crystal  space group  system  method  remark  result
individual Al atom on the (0001) surface of Ru  -  -  PBEsol  the same calculation in r2SCAN+rVV10 missed its lab check on metal adatoms  ΔE_ads from the free atom (negative = exothermic) -4.500 eV
In-Ga-Zn oxide (amorphous, 3:1:1 metal atomic ratio)  -  O atom (bonded to 3 In and 1 Zn; 2.85 Å from the defect) at interstitial H (charge -1; as a hydroxyl; nearest metals In at 2.5 Å, In at 2.6 Å, In at 2.7 Å, Zn at 2.8 Å and In at 2.8 Å)  HSE06 on r2SCAN geometries  such values missed their lab check; a learned potential made the glass; metals trap two of the electrons, and in HSE06 such forms are almost never as stable as charge +1; includes a lasting rearrangement of the glass  C_Q (e²qQ/h) of ¹⁷O 3.23 MHz
the reaction RhCl(CO)2* → RhCl(CO)* + CO* on Rh(111) precovered with 9.9 O per nm²  -  1.01 nm² cell  rev-vdW-DF2  this method missed its lab check on clean surfaces' barriers; the layer rearranges into a higher form than its reference, and a lower one may exist; the search may have missed a lower arrangement of the layer; the barrier may be far too high, as the top wasn't joined to the reactant; no saddle, as the path falls straight to the products  energy barrier of the proposed pathway from the adsorbed reactant 1.04 eV; E_max of the proposed path vs. gas-phase reactant -0.91 eV
GaP  -  P_i defect, charge 0, spin 1/2, about Cs symmetry, nucleus: Ga with 4 P at 2.24 to 2.40 Å, 2.24 Å from the atom with the most spin  r2SCAN on HSE06 geometries  -  ∫(ρ↑ − ρ↓) dV over the atom's Voronoi cell 0.007 electrons
amorphous SiO2 with 4.1 OH per nm²  -  reaction O-H* + SiH3(NSi2H6) → O-SiH3* + disilazane, 1.45 nm² cell  optB88-vdW//r2SCAN+rVV10  not checked against measurements; one patch of a glass that a learned potential made; the slab has a lower form  ΔE_rxn (separated reactants → adsorbed products) -1.18 eV; reaction energy from the separated reactants to the separated products -0.50 eV; energy required to desorb the gaseous product 0.68 eV
gas-phase dissociative electron attachment e⁻ + SnMe2Br → SnMe2 + Br⁻  -  -  ωB97M-V//ωB97X-D3(BJ)  not checked against measurements  minimum energy thermochemically required for the reaction at 0 K -0.84 eV
CoSi2  Fm-3m  fluorite structure, equibiaxial tensile strain in the (111) plane, relaxed along the plane normal  r2SCAN  past the first instability in r2SCAN  in-plane normal stress along [1-10] at maximum stress (tension positive) 33.3 GPa; tension-positive in-plane direct stress at right angles to [1-10] at the highest stress reached 33.3 GPa; minimum Si–Si distance at maximum stress among atoms that are neighbors in the unstrained crystal 2.8 Å; largest separation of initially neighboring silicon atoms at the highest stress reached 3.09 Å; minimum Co–Si distance at maximum stress among atoms that are neighbors in the unstrained crystal 2.29 Å; longest Co-Si distance at maximum stress among pairs that are neighbours in the undeformed lattice 2.62 Å
Cu(111) with an adatom  -  reaction Cu* + 2 HCl(g) + 2 NH3(g) → CuCl2(NH3)2(g) + H2(g) at the added Cu atom (originally bonded to 3 Cu), 1.37 nm² cell  rev-vdW-DF2//r2SCAN+rVV10  not checked against measurements  overall reaction energy, normalized per atom removed -1.45 eV
gaseous FeBr2⁺  -  sextet, cation of: iron dibromide  ωB97X-D3(BJ)  -  distance from central Fe to ligand Br 2.187 Å; angle Br-Fe-Br 140 deg
Ir  Fm-3m  randomly placed interstitial N atoms, 12.0 per 100 lattice sites, atoms at rest, averaged over directions  r2SCAN + Kubo-Greenwood on PBEsol geometries  not checked against measurements  residual resistivity ρ_0 47.7 μΩ-cm; concentration-normalised residual resistivity of the defects 4.0 μΩ cm per % of sites
amorphous Ga-Zn mixed oxide with a molar Ga-to-Zn ratio of 1:2  -  O atom (bonded to 2 Ga and 2 Zn at 1.89 to 2.12 Å), quenched structure 1, no defects  LAK on r2SCAN geometries  such values missed their lab check; a learned potential made the glass  C_Q (e²qQ/h) of ¹⁷O 1.01 MHz
CSi  P63mc  cleavage fracture on (01-12) planes, polytype 4H, one plane's atoms split between the two cleavage faces, C termination on each  PBEsol on rescaled r2SCAN geometries  not checked against measurements; may depend on the slab's thickness  relaxed cleavage energy (sum over both faces, 1×1 cell) 6.71 J/m2